First-principles data

[transition-state theory on RPBE//r²SCAN+rVV10] α-cristobalite SiO2(101) slab terminated by 4.9 single Si–OH groups per nm² of surface, etch step (*O)3Si(NH2) + HCl(g) → (*O)2SiCl(NH2) + *OH (HCl breaking the Si-O back bond), 1.63 nm² cell (remark: r2SCAN+rVV10 missed its lab check on barriers; a higher saddle may lie on the way; a proton is already shared or passed in the adsorbed state): base-10 logarithm of the first-order rate constant in s⁻¹ for reaction of the adsorbed reactant at 25 °C = -22.4, base-10 logarithm of the first-order rate constant in s⁻¹ for reaction of the adsorbed reactant at 250 °C = -7.3, base-10 logarithm of the first-order rate constant in s⁻¹ for reaction of the adsorbed reactant at 600 °C = 0.8
[transition-state theory on r²SCAN+rVV10] β-Si3N4(0001) (NH2: 6.0/nm², NH: 6.0/nm²), reaction N-H* + SiHMe3 → N-SiMe3* + H2 (first ligand exchange), 1.50 nm² cell (remark: this method missed its lab check on barriers): log10 of the first-order rate constant in s⁻¹ for barrier crossing from the adsorbed state at 300 °C = -3.3, log10 of the first-order rate constant in s⁻¹ for barrier crossing from the adsorbed state at 400 °C = -1.1